{"formula": "CHCCHCHC adsorbed on Al-terminated θ-CuAl2(001)", "xc": "rev-vdW-DF2", "shortest adsorbate-to-substrate C–Al bond distance [angstrom]": 1.96, "longest carbon-carbon bond length in the adsorbate [angstrom]": 1.43, "longest carbon-hydrogen bond length in the adsorbate [angstrom]": 1.11}
{"formula": "clean InP(110)", "case": "etch step HBr(g) → Br (on 1 In) + H (on 1 P) (HBr splitting its H-Br bond, starting over In and P), A = 1.47 nm² per surface cell", "xc": "RPBE//r2SCAN+rVV10", "remark": "not checked against measurements", "adsorption energy E_ads prior to reaction, with negative values for exothermic adsorption [eV]": 0.03, "energy of reaction, separated reactants to product [eV]": -1.01, "energy of reaction ΔEr for the same dissociation to the most energetically favorable product found (referenced to separated reactants, bonding not necessarily as written) [eV]": -1.16}
{"formula": "cleavage of the CH2–OH bond in gas-phase CH2OH", "case": "parent molecule: hydroxymethyl radical", "xc": "CCSD(T)//ωB97X-D3(BJ)", "remark": "not checked against measurements", "BDE(0 K) [eV]": 4.49}
{"formula": "amorphous Al2O3 on amorphous InGaZn4O7", "case": "O atom (bonded to 3 Zn at 1.91 to 2.06 Å and 1 In at 2.15 Å; 4.7 Å from the defect's centre; 2.8 Å into the amorphous InGaZn4O7 from the interface) at Si on Zn's site with added H (charge +1; 2.6 Å into the amorphous InGaZn4O7 from the interface) in a stack", "xc": "HSE06 ΔSCF", "remark": "atoms' shifts narrowly missed their lab check; one small model of the interface; includes a wider rearrangement of the stack", "change in the same atom's O 1s binding energy on introducing the defect [eV]": 0.36}
{"formula": "gas-phase reaction Si2H6 + HF → SiH2(SiH3)F + H2", "xc": "ωB97M-V//PBE0-D3(BJ)", "298 K reaction enthalpy [kJ/mol]": -103.5, "ΔG_rxn at 298 K and 1 bar [kJ/mol]": -101, "ΔG_rxn at 500 K and 1 bar [kJ/mol]": -100, "ΔG_rxn at 700 K and 1 bar [kJ/mol]": -99}
{"formula": "boron-doped 4H-SiC (P6_3mc) with [B_Si] = 7.6×10²⁰ cm⁻³ (1.56% of that sublattice)", "case": "neutral impurity under periodic boundary conditions, hexagonal-layer site surrounded by 4 C, site-symmetry group 3m, cell held at the undoped r2SCAN lattice, without spin-orbit coupling", "xc": "TASK on r2SCAN geometries", "remark": "not checked against measurements; another form is close in energy, and other methods may prefer it", "ΔEV on doping (host-core aligned) [eV]": 0.105, "spectral weight PKm(k) of the valence band edge state [%]": 94, "B contribution to the valence band maximum [%]": 1.1, "conduction-band shift ΔEc relative to the undoped crystal, aligned at the host cores [eV]": 0.064, "spectral weight retained by the conduction band edge [%]": 99, "boron character of the conduction band edge [%]": 0.1}
{"formula": "underdense amorphous InGaZnO4 of density 5.53 g/cm³", "case": "O atom (neighbours Zn at 1.82 Å (which has 3 O), Zn at 1.90 Å (4 O), In at 2.14 Å (5 O)), quenched structure 2, no defects, broadening of 1 eV, energy axis shifted so the ZnO peak matches experiment", "xc": "r2SCAN with a full core hole", "remark": "not checked against measurements; a learned potential made the glass", "absolute height of the 1st of 3 peaks in the oxygen K-edge absorption spectrum [Mb]": 1.21, "oxygen K-edge photoabsorption cross section at peak 2 of 3 [Mb]": 0.69, "O K-edge absorption cross section at the 3rd of 3 peaks [Mb]": 0.63}
{"formula": "a Ge dangling bond (backed by three O) with P in place of the Ge near the interface of nitrided GeO2 on Ge(001)", "case": "5.1 Å into the amorphous GeO2 from interface 1", "xc": "HSE", "remark": "one site in one model; this method missed its lab check", "Fermi contact term of the P-31 hyperfine interaction on the highest-spin-density atom, charge state +1 [MHz]": 2403.3}